DFT results

[transition-state theory on r²SCAN+rVV10] a-C:H network whose H atomic fraction is 36% (represented by C96H54), one HCl molecule, at the limiting aperture of a single model cell, centered 1.69 Å from the closest atom of the undeformed glass, with a nearest contact of 2.07 Å from diffusant H to network H (remark: not checked against measurements; the glass is a bond-switching model; may hold only below about 10^4 Pa; for the intact gas, which may also react with the glass; uncertain by an order of magnitude or more; a real film may be far more permeable): base-10 logarithm of the gas permeability of that cell in mol/(m·s·Pa) at 25 °C in the dilute limit = -47.5
[transition-state theory on r²SCAN+rVV10] hydrogenated amorphous silicon carbonitride (a-SiCN:H, 21 at.% H, Si46N32C26H28 cell), one triplet O2 molecule, migration bottleneck in a single cell, within a ring of 9 Si, 4 C and 5 N, nearest atom of the unperturbed glass 1.37 Å from the center, O–H the shortest contact at 1.74 Å (remark: not checked against measurements; the glass is a bond-switching model; the search can miss sites where the gas takes an electron or reacts; for the intact gas, which may also react with the glass; another electronic state may be lower; uncertain by an order of magnitude or more; a real film may be far more permeable): base-10 logarithm of the gas permeability of that cell in mol/(m·s·Pa) at 25 °C in the dilute limit = -47.0, base-10 logarithm of the gas permeability of that cell in mol/(m·s·Pa) at 200 °C in the dilute limit = -35.4, base-10 logarithm of the gas permeability of that cell in mol/(m·s·Pa) at 400 °C in the dilute limit = -29.5
[transition-state theory on r²SCAN+rVV10] amorphous organosilicate dielectric (SiCOH) averaging 0.33 methyl groups per silicon atom (simulated as Si30C10O55H30), one NH3 molecule, at the bottleneck in one periodic cell, closest contact 1.85 Å between H of the gas and O of the glass, opening centred 2.13 Å from the nearest atom of the undisturbed structure (remark: not checked against measurements; the glass is a bond-switching model; may hold only below about 10^5 Pa; what the saddle joins is unconfirmed; a lower path may be missing; the top is approximate, as no saddle converged; uncertain by an order of magnitude or more; a real film may be far more permeable): base-10 logarithm of the gas permeability of that cell in mol/(m·s·Pa) at 25 °C in the dilute limit = -18.0
[transition-state theory on r²SCAN+rVV10] hydrogenated amorphous silicon carbonitride (a-SiCN:H, 39 at.% H, Si36N22C28H54 cell), one HF molecule (remark: not checked against measurements; the glass is a bond-switching model; for the intact gas, which may also react with the glass; uncertain by an order of magnitude or more; a real film may be far more permeable; in some cells a lower path may be missing, or the barrier is only a lower bound for its path, or the top is approximate, as no saddle converged, or what the saddle joins is unconfirmed): log10 permeability in mol/(m s Pa) at 200 °C (dilute-gas limit, median of 5 cells) = -12.3, log10 permeability in mol/(m s Pa) at 400 °C (dilute-gas limit, median of 5 cells) = -12.8
[transition-state theory on r²SCAN+rVV10] Al3O3N glass, one He atom (remark: not checked against measurements; a learned potential made the glass; uncertain by an order of magnitude or more; a real film may be far more permeable): log10 permeability in mol/(m s Pa) at 25 °C (dilute-gas limit, median of 5 cells) = -46.3, log10 permeability in mol/(m s Pa) at 200 °C (dilute-gas limit, median of 5 cells) = -34.2, log10 permeability in mol/(m s Pa) at 400 °C (dilute-gas limit, median of 5 cells) = -28.1
[transition-state theory on r²SCAN+rVV10] SiO2 glass, one NH3 molecule (remark: not checked against measurements; a learned potential made the glass; may hold only below about 10^3 Pa; uncertain by an order of magnitude or more; a real film may be far more permeable; in some cells a lower path may be missing): log10 permeability in mol/(m s Pa) at 25 °C (dilute-gas limit, median of 5 cells) = -19.9
[transition-state theory on rev-vdW-DF2 on r²SCAN+rVV10 geometries] porous organosilicate glass (SiCOH) with two methyl groups to three Si (modelled as Si27C18O45H54), one H2 molecule (remark: not checked against measurements; the glass is a bond-switching model; may be far too high, as there is hardly a barrier; uncertain by an order of magnitude or more; a real film may be far more permeable; in some cells a lower path may be missing, or the gas only turns or shifts at the saddle, or the top is approximate, as no saddle converged, or one of the path's saddles is unconfirmed, so the barrier may be too low): log10 permeability in mol/(m s Pa) at 25 °C (dilute-gas limit, median of 5 cells) = -11.0, log10 permeability in mol/(m s Pa) at 200 °C (dilute-gas limit, median of 5 cells) = -11.1, log10 permeability in mol/(m s Pa) at 400 °C (dilute-gas limit, median of 5 cells) = -11.0
[transition-state theory on rev-vdW-DF2 on r²SCAN+rVV10 geometries] HfO2 glass, one Ar atom (remark: not checked against measurements; a learned potential made the glass; uncertain by an order of magnitude or more; a real film may be far more permeable; in some cells a lower path may be missing): log10 permeability in mol/(m s Pa) at 25 °C (dilute-gas limit, median of 5 cells) = -104.1, log10 permeability in mol/(m s Pa) at 200 °C (dilute-gas limit, median of 5 cells) = -71.0, log10 permeability in mol/(m s Pa) at 400 °C (dilute-gas limit, median of 5 cells) = -54.2
[transition-state theory on r²SCAN on r²SCAN+rVV10 geometries] amorphous SiOCN containing 11 atomic percent hydrogen (modeled as Si40O40N18C10H14), one H2 molecule (remark: not checked against measurements; the glass is a bond-switching model; uncertain by an order of magnitude or more; a real film may be far more permeable; in some cells the top is approximate, as no saddle converged, or one of the path's saddles is unconfirmed, so the barrier may be too low): log10 permeability in mol/(m s Pa) at 25 °C (dilute-gas limit, median of 5 cells) = -20.2, log10 permeability in mol/(m s Pa) at 200 °C (dilute-gas limit, median of 5 cells) = -17.7, log10 permeability in mol/(m s Pa) at 400 °C (dilute-gas limit, median of 5 cells) = -16.4
[transition-state theory on PBE0-D3(BJ) on r²SCAN+rVV10 geometries] Ta2O5 glass, one H2 molecule (remark: not checked against measurements; a learned potential made the glass; uncertain by an order of magnitude or more; a real film may be far more permeable; in some cells a lower path may be missing, or the top is approximate, as no saddle converged): log10 permeability in mol/(m s Pa) at 25 °C (dilute-gas limit, median of 5 cells) = -31.2, log10 permeability in mol/(m s Pa) at 200 °C (dilute-gas limit, median of 5 cells) = -24.7, log10 permeability in mol/(m s Pa) at 400 °C (dilute-gas limit, median of 5 cells) = -21.5
[transition-state theory on PBE0-D3(BJ) on r²SCAN+rVV10 geometries] organosilicate glass (SiCOH) with CH2 as a quarter of its bridges (modelled as Si32C16O48H32), one N2 molecule (remark: not checked against measurements; the glass is a bond-switching model; uncertain by an order of magnitude or more; a real film may be far more permeable; in some cells the top is approximate, as no saddle converged): log10 permeability in mol/(m s Pa) at 25 °C (dilute-gas limit, median of 5 cells) = -25.1, log10 permeability in mol/(m s Pa) at 200 °C (dilute-gas limit, median of 5 cells) = -21.1, log10 permeability in mol/(m s Pa) at 400 °C (dilute-gas limit, median of 5 cells) = -19.2
[transition-state theory on rev-vdW-DF2 on r²SCAN+rVV10 geometries] hydrogenated amorphous silicon nitride (SiN:H) with 20% H (modelled as Si44N62H26), one Xe atom (remark: not checked against measurements; the glass is a bond-switching model; uncertain by an order of magnitude or more; a real film may be far more permeable): log10 permeability in mol/(m s Pa) at 25 °C (dilute-gas limit, median of 5 cells) = -110.4, log10 permeability in mol/(m s Pa) at 200 °C (dilute-gas limit, median of 5 cells) = -75.1, log10 permeability in mol/(m s Pa) at 400 °C (dilute-gas limit, median of 5 cells) = -57.1
[transition-state theory on PBE0-D3(BJ) on r²SCAN+rVV10 geometries] Si4O5N2 glass, one N2 molecule (remark: not checked against measurements; a learned potential made the glass; uncertain by an order of magnitude or more; a real film may be far more permeable): log10 permeability in mol/(m s Pa) at 25 °C (dilute-gas limit, median of 5 cells) = -46.8, log10 permeability in mol/(m s Pa) at 200 °C (dilute-gas limit, median of 5 cells) = -35.1, log10 permeability in mol/(m s Pa) at 400 °C (dilute-gas limit, median of 5 cells) = -29.1, log10 permeability in mol/(m s Pa) at 900 °C (dilute-gas limit, median of 5 cells) = -22.9
[transition-state theory on r²SCAN+rVV10] sp²-bonded amorphous BN, one HF molecule (remark: not checked against measurements; the glass is a bond-switching model; for the intact gas, which may also react with the glass; may be too low, as a cell with no path isn't counted; uncertain by an order of magnitude or more; a real film may be far more permeable; in some cells the gas reacts beyond the saddle): log10 permeability in mol/(m s Pa) at 200 °C (dilute-gas limit, median of 2 cells) = -27.7, log10 permeability in mol/(m s Pa) at 400 °C (dilute-gas limit, median of 2 cells) = -23.9
[transition-state theory on r²SCAN+rVV10] amorphous Al2SiO5, one Ar atom, at one cell's bottleneck, in a ring of 5 Al, 2 Si and 7 O atoms, centred 1.48 Å from the nearest atom of the undisturbed glass, closest contact Ar to O 2.46 Å (remark: not checked against measurements; a learned potential made the glass; bonds of the glass change; uncertain by an order of magnitude or more; a real film may be far more permeable): base-10 logarithm of the gas permeability of that cell in mol/(m·s·Pa) at 25 °C in the dilute limit = -57.5, base-10 logarithm of the gas permeability of that cell in mol/(m·s·Pa) at 200 °C in the dilute limit = -41.5, base-10 logarithm of the gas permeability of that cell in mol/(m·s·Pa) at 400 °C in the dilute limit = -33.4, base-10 logarithm of the gas permeability of that cell in mol/(m·s·Pa) at 900 °C in the dilute limit = -25.2
[transition-state theory on r²SCAN+rVV10] Si28B6P4O75 glass (a borophosphosilicate with Si, B and P in the atomic proportions 14:3:2), one Cl2 molecule, at the limiting constriction of one cell, ringed by 11 Si, 2 B, 1 P and 14 O atoms, centre 1.82 Å from the nearest atom of the unperturbed matrix, nearest contact Cl–O at 2.68 Å (remark: not checked against measurements; the glass is a bond-switching model; may hold only below about 10^5 Pa; uncertain by an order of magnitude or more; a real film may be far more permeable): base-10 logarithm of the gas permeability of that cell in mol/(m·s·Pa) at 25 °C in the dilute limit = -34.1